First-principles data

With HSE06 hybrid DFT, we obtain for a three-N-backed Al dangling-bond trap near Si3N4 on polar-face Al0.25Ga0.75N (0.7 Å into the Al0.25Ga0.75N from interface 1, the metal face, (0001), of Al0.25Ga0.75N against Si3N4, total charge 0, reaction: Al-H + HF → Al-F + H2) (remark: one path at one site in one model; not checked against measurements) a ΔE_rxn (separated reactants → separated products) of -1.71 eV.
Calculations on an N dangling bond (backed by two Si) near the interface of Si3N4 on the polar faces of GaN (2.7 Å into the amorphous Si3N4 from interface 1, the Ga face, (0001), of GaN against Si3N4, total charge 0, reaction: N• + H2 → N-H + H) with RPBE (remark: one path at one site in one model; not checked against measurements) yield a ΔE_rxn (separated reactants → separated products) of 0.26 eV.
Calculations on an As dangling bond (backed by one As, one Ga and one In) near the interface of Al2O3 on As-terminated In0.5Ga0.5As(001) (1.4 Å into the In0.5Ga0.5As from interface 2, the lower As-terminated (001) face of In0.5Ga0.5As against Al2O3, total charge 0, reaction: As-H + HCl → As-Cl + H2) with r²SCAN+rVV10 (remark: one path at one site in one model; not checked against measurements) yield a ΔE_rxn (separated reactants → separated products) of -0.07 eV.
Calculations on an In dangling bond (back-bonded to two P and one O) near the Al2O3/In-terminated InP(001) interface (0.5 Å into the InP from interface 1, the upper cation-terminated (001) face of InP against Al2O3, total charge 0, reaction: In• + HCl → In-Cl + H) with HISS (remark: one path at one site in one model; not checked against measurements) yield a ΔE_rxn (separated reactants → separated products) of 0.57 eV.
Calculations on a dangling bond of Si3≡Si• type near the Si(001)/Al2O3 interface (0.9 Å into the Si from interface 1, the upper (001) face of Si against Al2O3, total charge 0, reaction: Si• + H2 → Si-H + H) with HISS (remark: one path at one site in one model; the bonds that change differ from those named; the same calculation in HSE06 missed its lab check) yield a ΔE_rxn (separated reactants → separated products) of 1.28 eV.
Calculations on an In dangling bond (backed by two As and one O) near the interface of Al2O3 on In-terminated InAs(001) (0.7 Å into the InAs from interface 2, the lower cation-terminated (001) face of InAs against Al2O3, total charge 0, reaction: In• + H2 → In-H + H) with HSE06 hybrid DFT (remark: one path at one site in one model; not checked against measurements) yield a ΔE_rxn (separated reactants → separated products) of 2.15 eV.
With RPBE, we obtain for a Si dangling bond (backed by three Si, a centre of the Pb family) near the interface of SiO2 on a Si(110) substrate (0.9 Å into the Si from interface 1, total charge 0, reaction: Si• + HCl → Si-Cl + H) (remark: one path at one site in one model; not checked against measurements) a ΔE_rxn (separated reactants → separated products) of 1.32 eV.
Calculations on a trivalent silicon center bonded to two Si and one O near the interface of (001) silicon with a SiO2 interlayer capped by HfO2 (model 2) (0.5 Å into the Si from interface 4, the lower (001) face of Si against SiO2, total charge 0, reaction: Si• + H2 → Si-H + H) with LC-ωPBE (remark: one path at one site in one model; the same calculation in HSE06 missed its lab check) yield a ΔE_rxn (separated reactants → separated products) of 0.78 eV.
Calculations on a Si dangling bond (backed by one Ge, one O and one Si) near the interface of SiO2 on Si0.5Ge0.5(001) strained to Si (0.7 Å into the Si0.5Ge0.5 from interface 2, total charge 0, reaction: Si• + HF → Si-F + H) with LC-ωPBE (remark: one path at one site in one model; an end point may not be fully relaxed; not checked against measurements) yield a ΔE_rxn (separated reactants → separated products) of 0.21 eV.
Calculations on a dangling bond of Ge3≡Ge• type near the Ge(001)/HfO2 interface (0.7 Å into the Ge from interface 2, the lower (001) face of Ge against HfO2, total charge 0, reaction: Ge• + H2 → Ge-H + H) with r2SCAN meta-GGA (remark: one path at one site in one model; an end point may not be fully relaxed; not checked against measurements) yield a ΔE_rxn (separated reactants → separated products) of 1.53 eV.
With r²SCAN+rVV10, we obtain for a Ge-centred dangling bond with Si₂Ge back-bonds near the SiO2/Si0.25Ge0.75(001) interface with Si0.25Ge0.75 at its own relaxed lattice constant (1.4 Å into the Si0.25Ge0.75 from interface 1, total charge 0, reaction: Ge• + HCl → Ge-Cl + H) (remark: one path at one site in one model; not checked against measurements) a ΔE_rxn (separated reactants → separated products) of 1.30 eV.
Calculations on a Si dangling-bond centre with three Si neighbours near the interface of SiO2 and Si0.75Ge0.25(001) strained to Si (0.8 Å into the Si0.75Ge0.25 from interface 2, total charge 0, reaction: Si• + H2 → Si-H + H) with r²SCAN+rVV10 (remark: one path at one site in one model; an end point may not be fully relaxed; the same calculation in HSE06 missed its lab check) yield a ΔE_rxn (separated reactants → separated products) of 1.26 eV.
With r²SCAN+rVV10, we obtain for an N dangling bond (backed by three Ga) near the interface of HfO2 on GaN(0001) (1.1 Å into the GaN from interface 2, the N face, (000-1), of GaN against HfO2, total charge 0, reaction: N• + H2 → N-H + H) (remark: one path at one site in one model; not checked against measurements) a ΔE_rxn (separated reactants → separated products) of 0.08 eV.
Calculations on a Si dangling bond (backed by three Si) near the interface of HfO2 on Si(001) (0.7 Å into the Si from interface 2, the lower (001) face of Si against HfO2, total charge 0, reaction: Si• + H2 → Si-H + H) with HSE06 hybrid DFT (remark: one path at one site in one model; the bonds that change differ from those named; this method missed its lab check) yield a ΔE_rxn (separated reactants → separated products) of 1.11 eV.
With HSE06 hybrid DFT, we obtain for a gallium dangling bond back-bonded to three nitrogen atoms near the interface of SiO2 on polar Al0.25Ga0.75N faces (0.6 Å into the Al0.25Ga0.75N from interface 1, the metal face, (0001), of Al0.25Ga0.75N against SiO2, total charge 0, reaction: Ga• + H2 → Ga-H + H) (remark: one path at one site in one model; not checked against measurements) a ΔE_rxn (separated reactants → separated products) of 1.21 eV.
With LC-ωPBE, we obtain for Ge_2O≡Ge dangling bond near the Ge(001)/Al2O3 interface (0.3 Å into the Ge from interface 2, the lower (001) face of Ge against Al2O3, total charge 0, reaction: Ge• + HF → Ge-F + H) (remark: one path at one site in one model; not checked against measurements) a ΔE_rxn (separated reactants → separated products) of 1.43 eV.
Calculations on a dangling bond of Si3≡Si• type near the Si(001)/Si2N2O interface (1.0 Å into the Si from interface 2, total charge 0, reaction: Si• + HF → Si-F + H) with r2SCAN meta-GGA (remark: one path at one site in one model; not checked against measurements) yield a ΔE_rxn (separated reactants → separated products) of 0.50 eV.